1. Ba₂HoGaSe₅ (Pnma): hybrid DFT (HSE06) calculated density 5.69 g cm⁻³, energy relative to competing phases 55 meV/atom
2. NdAgCl₄ (P4/nbm), (111) surface: r2SCAN+rVV10 surface formation energy 0.38 J m-2
3. Li₃AcAs₂ (P-3m1), (01-13) surface: DFT (r2SCAN) surface formation energy 0.68 J m-2
4. Mo4FeCo3Si4 (Pm): DFT (r2SCAN) atomic volume 12.2 Å³ per atom
5. orthorhombic indium monosulfide: DFT (PBEsol) incompressibility 33 GPa
6. Zn6InAl8Sb9Te6 (C2): r2SCAN+rVV10 incompressibility 52 GPa
7. Pd₂Ti₄N₃ (P-3m1): DFT (r2SCAN) elastic shear modulus 103 GPa, E 266 GPa
8. Gd2Ti2O5Se2 (I4/mmm): DFT (r2SCAN) calculated density 6.11 g cm⁻³, energy relative to competing phases -8 meV/atom, cohesion energy 6.41 eV per atom
9. K₂LiTe (R3m): r2SCAN+rVV10 ⟨γ⟩_Wulff 0.25 J m-2, surface area fraction of the dominant form on the equilibrium crystal shape 36 %, equilibrium crystal shape (ECS) flatness 1.09, particle elongation (Gibbs–Wulff construction) 1, degree of sphericity of the equilibrium crystal habit 0.92, E_form (5 nm NP) -0.777 eV per atom
10. BaCaMgH₆ (R3): DFT (r2SCAN) net magnetic moment μ 0.00 Bohr magnetons per atom
11. WB₂O₆ (P2₁2₁2): r2SCAN+U+rVV10 E_form -2.36 eV per atom
12. Pr6Dy9H4O15F11 (Cm), Ca on Dy's site: derived from HSE06, and from the study of a defect (r2SCAN, against HSE06's band edges) (remark: 4f levels left out) depth of the dopant acceptor level from the nearest band edge 2.41 eV
13. Na₃Ga₃Sb₄ (I-43d): DFT (r2SCAN) calculated density 5.09 g cm⁻³, energy relative to competing phases 106 meV/atom, cohesion energy 2.47 eV per atom
14. AgGaP2S6 (P312): r2SCAN+rVV10 elastic shear modulus 18 GPa, E 46 GPa
15. Li₂CaMo₆Se₈ (P-1), (01-1) surface: DFT (r2SCAN) (remark: may be polar) surface formation energy 0.44 J m-2
16. CsMn₂Se₃ (Cmcm): r2SCAN+rVV10 E_form -1.00 eV per atom